DFT results

| compound | symmetry | system | functional | remark | result |
|---|---|---|---|---|---|
| indium gallium oxide (amorphous, 1 In per 1 Ga) | - | O atom (of a hydroxyl; neighbours In at 2.17 Å (which has 5 O), In at 2.34 Å (6 O), In at 2.59 Å (7 O); H at 0.980 Å; 0.98 Å from the defect) at interstitial H (charge +1; as a hydroxyl; nearest metals In at 2.7 Å, In at 2.7 Å, In at 2.9 Å, Ga at 2.9 Å and In at 3.0 Å) | LAK on r2SCAN geometries | such values missed their lab check; a learned potential made the glass | ¹⁷O NMR quadrupolar coupling parameter C_Q -5.51 MHz; ηQ 0.06 |
| a-In–Ga–Zn–O with cation ratio In:Ga:Zn = 4:1:1 | - | O atom (neighbours Zn at 1.99 Å (which has 3 O), In at 2.15 Å (6 O), In at 2.17 Å (6 O); 2.88 Å from the defect) at interstitial H (charge -1; as H on metal; nearest metals Zn at 1.6 Å, In at 1.8 Å, In at 3.0 Å, Ga at 3.2 Å and In at 3.2 Å) | LAK on r2SCAN geometries | such values missed their lab check; a learned potential made the glass; usually not the lowest form at this charge | ¹⁷O NMR quadrupolar coupling parameter C_Q 2.29 MHz; ηQ 0.64 |
| TiO2 with a rutile-type crystal structure | - | monodomain C2/c phase under (111) epitaxial strain of +2%, referred to ideal rutile axes a ≤ b, fixed-strain response at 0 K | DFT (LDA) | the same calculation in r2SCAN+rVV10 missed its lab check; functionals give different space groups; undoped rutile TiO2 comes out much too soft | average static dielectric constant 431; static out-of-plane permittivity 273; static relative permittivity along the a axis 272; b-axis static dielectric constant 272; static εr along c 750 |
| short-circuited VN(001)/wurtzite AlN(0001)/VN(001) capacitor | - | 8-cation-layer monodomain film, abrupt interfaces, NaCl-type VN strained to match | r2SCAN+rVV10 | not checked against measurements | second in-plane principal strain ε2 of the electrode lattice-matched to the film (tension positive) -7.3 %; higher principal epitaxial strain of the electrode on the film (tensile positive) -6.4 % |
| P42/nmc tetragonal Hf0.5Zr0.5O2, Ga on 6.25% of cation sites, compensating O vacancies on 1.56% of O sites | - | Hf15Zr15Ga2O63 SQS supercell, one configuration, matched to the polar phase's (001) plane at +1% biaxial strain, own lowest-energy orientation | r2SCAN+rVV10 | the tetragonal cell is distorted, and is tetragonal only on average; the atoms moved further after the cell was relaxed, which leaves some stress | mass density ρ 7.958 g/cm^3; ω_eff of the polar phonons 238 cm-1 |
| diamond cubic elemental silicon | - | defect pair of C at a substitutional site and a H interstitial, M_tot = 0 μ_B at q = +1, M_tot = 1 μ_B at q = 0 | HISS | such values missed their lab check | vertical PL energy, conduction band electron captured by the defect at q = +1 0.98 eV; E_opt (vertical), electron photoionization to the conduction band from charge 0 1.20 eV; vertical emission energy for recombination of a valence band hole with the defect in charge state 0 0.22 eV; vertical absorption energy for exciting a valence band electron to the defect at charge +1 0.44 eV |
| ZrO2 in the tetragonal P42/nmc structure with Ga replacing 3.12% of the cations and F replacing 1.56% of the anions | - | 0 GPa, Zr31GaO63F quasirandom supercell, single configuration | DFT (r2SCAN) | not checked against measurements | minimum pseudocubic lattice parameter 5.090 angstrom; bpc (apc ≤ bpc ≤ cpc) 5.090 angstrom; longest pseudocubic lattice constant 5.236 angstrom |
| pristine NiAl (110) facet | - | C atom (bonded to 3 H and C; 4.0 Å above the adsorbate-free surface's top heavy atom) of intact adsorbed iPrOH, at a coverage of 1.08/nm² | r2SCAN ΔSCF on r2SCAN+rVV10 geometries | not checked against measurements | initial-state part of the C 1s shift (relative to C bonded to 3 H and C in gaseous iPrOH, after adding the adsorbate-free surface's work function) 1.76 eV |
| dicopper oxide | Pn-3m | Cr interstitial | DD-RSH-CAM | the guest may have taken a host atom's site; this charge state isn't settled | nearest-neighbor Cr-O distance (charge state +2) 1.91 angstrom; nearest-neighbor Cr-O distance (charge state +1) 1.92 angstrom |
| atomic N adsorbed on fluorinated bixbyite Y2O3(111), with 3.1 bridging F per nm² | - | surface coverage 0.52 /nm² | rev-vdW-DF2//r2SCAN+rVV10 | not checked against measurements; a bond of the surface opens | ΔE_ads (negative means binding) -2.18 eV; E(adsorbate/surface) − E(surface) − ½E(N2) 2.98 eV |
| Σ7 (321)[-111] symmetric tilt grain boundary in bcc Ta | - | - | LAK + Landauer transport | the same calculation in r2SCAN missed its lab check | ASR (area-specific resistance) 0.752 fΩ m²; average probability of electron reflection 55.3 %; ballistic Landauer conductance per unit area 0.7343 ×10¹⁵ S/m² |
| tantalum monophosphide | I4_1md | unsupported Ø 0.78 nm nanowire with [100] axial orientation, made, 10 atoms per unit cell, composition Ta5P5, T = 300 K, transport along the wire axis | PBEsol + non-self-consistent spin-orbit coupling on rescaled r2SCAN geometries | not checked against measurements; very sensitive to the Fermi level | G_ball 2.33 G₀; ballistic conductance per unit area 0.386 ×10¹⁵ S/m²; ballistic conductance per unit area normalised by its bulk value 10.8; conductivity ratio σ/σ_bulk assuming equal, constant relaxation times 12.6 |
| a-In–Ga–Zn–O with cation ratio In:Ga:Zn = 2:3:1 | - | In atom (bonded to 5 O; 3.41 Å from the defect) at interstitial H (charge +1; as a hydroxyl; nearest metals Ga at 2.4 Å, Zn at 2.8 Å, In at 2.8 Å, In at 3.4 Å and In at 3.5 Å) | DFT (r2SCAN) | such values missed their lab check, which had only other elements; a learned potential made the glass | quadrupole coupling constant C_Q of ¹¹⁵In -293 MHz; ηQ 0.58 |
| intermediate in the gas-phase formation of RuH2(CH2CHCH2)2 from Ru(CH2CHCH2)2 and H2 via oxidative addition | - | singlet state, after bond formation but before bond cleavage | ωB97X-D3(BJ) | - | entropy change from the isolated reactants at 298 K and 1 bar -116.0 J/(mol K); Hirshfeld partial charge summed over the first reactant's atoms -0.01 e |
| hafnium zirconate | Pc | Cu dopant on a Hf site, polar orthorhombic phase, Hf and Zr in alternate (001) planes, charge -1, spin 1, about C1 symmetry, nucleus: O with 1 Cu at 2.09 Å, 1 Hf at 2.13 Å and 2 Zr at 2.13 to 2.25 Å, 2.09 Å from the atom with the most spin | hybrid DFT (HSE06) | - | isotropic hyperfine parameter a for ¹⁷O -23.4 MHz; uniaxial hyperfine constant b of the oxygen-17 nucleus (A∥ = a + 2b) -12.1 MHz; e²qQ/h for ¹⁷O -2.24 MHz; quadrupolar asymmetry parameter ηQ 0.46; spin-up minus spin-down electron count in the atom's Voronoi cell 0.139 electrons; atomic s spin population ρs (PAW sphere) 0.006 electrons |
| zinc-blende GaP | F-43m | B on Ga's site, neutral, 1e20 defects/cm³ | PBEsol (partly with r2SCAN force constants) + T-matrix and Boltzmann transport | the same calculation in r2SCAN missed its lab check | lattice thermal conductivity reduction at 300 K 44 %; 1/κ_defective − 1/κ_pristine at 300 K 8.1 m K/kW |